Computed values

HSE06 gives Rb3AuSn4 in Pmmn a length of lattice vector a of 7.297 Å, a unit cell dimension b of 13.33 Å, a cell length c of 6.642 Å, a D_calc of 4.771 g/cm³, an avg. NN distance r_NN of 3.119 Å and a shortest interatomic distance d_min of 2.813 Å.
r2SCAN predicts that the (100) facet of SrMgGe in Pnma (thickness t = 7.8 Å) has an avg. NN distance r_NN of 2.866 Å, a slab thickness between the outermost nuclei of 8.507 Å and a shortest interatomic distance d_min of 2.561 Å.
MACE-MPA-0 (machine-learned potential) gives the (110) facet of HfZrBi in I4mm (thickness t = 10.6 Å) a surface formation energy of 1.06 J/m2.
r2SCANh predicts that a neutral Sn-site vacancy (V_Sn) in SrMnSn in P4/nmm (24 atoms/cell) (remark: doubtful) has a net spin magnetic moment per cell of 0.000 Bohr magnetons.
HSE06 gives the (010) surface of Sr2Ag2ZrS5 in C2/m (5.8 Å film) a calculated electronic band gap of 1.01 eV.
LDA predicts that N substituting for Se (site 2 of 3) in TiMo3S5Se3 in Cm (1 in 6) (remark: doubtful: it includes the strain energy of another functional's geometry) has a substitution energy of 0.90 eV.
GFN1-xTB (tight binding) predicts that Bi8Se5Cl in Cm (short dopant–dopant distance) (remark: doubtful: it relaxed to a cell whose proportions differ from the given one's by over 8%) has a pair association energy (negative favors association) of -0.230 eV.
r2SCAN+D3(BJ)-ATM predicts that In substituting for Zn in ZnTiSiO5 in Cc (1 in 4) has a substitution energy of 0.92 eV.
r2SCAN gives Mn3VCr3Ru in Pmmm (remark: doubtful) a magnetization M of 0.52 μ_B/atom.
PET-MAD-S 1.6 (machine-learned potential) predicts that B substituting for N (B_N) (site 1 of 2) in CoSb2-type iridium pernitride (site fraction 1/24) has a substitution energy of -0.40 eV.
HSEsol gives neutral antisite In on the Bi sublattice (In_Bi) in MgInBi in Pnma (24 atoms/cell) an electronic density of states near the Fermi level (within about 0.4 eV) of 0.284 states/eV per atom.
WC gives Cs3OsO4 in I4/mmm an electronic density of states near the Fermi level (within about 0.4 eV) of 0.458 states/eV per atom, a degree of spin polarisation around E_F of 61.81 % and a maximum atom-resolved spin moment of 0.564 Bohr magnetons.
r2SCAN+rVV10 predicts that Cu substituting for Fe (Cu_Fe) in W2FeB2 in P4/mbm (site fraction 1/6) has a substitution energy of 0.98 eV.
r2SCAN gives S substituting for Br (S_Br) (next to 2 Ca and 1 Mn) in a sheet of Ca2MnBr6 (site fraction 1/18) (remark: doubtful) a CBM depth below vacuum of 5.90 eV.
PBEsol predicts that a (001) surface slab of Co2PtNi2 (film thickness ca. 8 Å, Miller indices {110} in the underlying tetragonal lattice, Pd substitution at the outermost Co positions) has a work function φ of 4.52 eV.
SevenNet-l3i5 (machine-learned potential) gives the (100) surface of HfMn4As2 in P42/mnm (3.5 Å film) a surface formation energy of 1.43 J/m2.
PBEsol gives a neutral Sc-site vacancy (V_Sc) in Sc2Se in P-3m1 (27 atoms/cell) an electronic density of states near the Fermi level (within about 0.4 eV) of 1.073 states/eV per atom.
HSE06 gives NaCoF3 in Pnma (remark: not the ground state) a formation energy of -2.69 eV atom⁻¹.
PBEsol predicts that SnHg3Se4 in I-42m (remark: without LO-TO splitting) has an ω_max(Γ) of 159 cm⁻¹.
r2SCAN gives MgGeN2 (magnesium germanium nitride) in I-42d a length of lattice vector a of 4.681 Å and a cell length c of 8.559 Å.
HSE06 gives Sc5Ru4Ga in P4/mmm an electronic density of states near the Fermi level (within about 0.2 eV) of 0.450 states/eV per atom.
r2SCAN predicts that the (100) surface of RuFeIr3 in C2/m (9.7 Å film) (remark: doubtful) has a work function φ of 4.94 eV.
r2SCAN gives the (100) surface of Hf5CN4 in C2/m (18.5 Å film) an electronic density of states near the Fermi level (within about 0.2 eV) of 0.266 states/eV per atom.
BLYP predicts that the (100) surface of Mg2Si in P4/nmm (10.3 Å film) has an electronic density of states near the Fermi level (within about 0.2 eV) of 0.302 states/eV per atom.